Density, by material and method

### MgPdF6 (R-3)
| source | value | notes |
|---|---|---|
| PBE0 | 4.02 g/cm³ | calculated |
| r2SCAN+rVV10 | 4.38 g/cm³ | calculated |
| r2SCAN | 4.24 g/cm³ | calculated |
| LDA | 4.54 g/cm³ | calculated |
| PBEsol | 4.15 g/cm³ | calculated |
| PBE | 3.89 g/cm³ | calculated |
| expt. | 4.21 g/cm³ | LiSbF6 type, X-ray |

### Pa2F9 (I-43m)
| source | value | notes |
|---|---|---|
| r2SCAN | 6.81 g/cm³ | calculated |
| expt. | 6.83 g/cm³ | bcc |

### InPO4·H2O (P-1)
| source | value | notes |
|---|---|---|
| PBE | 3.89 g/cm³ | calculated |
| r2SCAN+rVV10 | 4.17 g/cm³ | calculated |
| r2SCAN | 4.07 g/cm³ | calculated |
| HSE06 | 4.003 g/cm³ | calculated |
| expt. | 4.088 g/cm³ | triclinic, calculated from X-ray cell |

### Cu2CdGeTe4 (I-42m)
| source | value | notes |
|---|---|---|
| r2SCAN | 5.958 g/cm³ | calculated |
| PBEsol | 6.11 g/cm³ | calculated |
| HSE06 | 5.91 g/cm³ | calculated |
| HSE06+D3 | 6.24 g/cm³ | calculated |
| r2SCAN+rVV10 | 6.06 g/cm³ | calculated |
| HSEsol | 6.14 g/cm³ | calculated |
| expt. | 6.12 g/cm³ | stannite, 300 K, X-ray |
| expt. | 6.05 g/cm³ | tetragonal |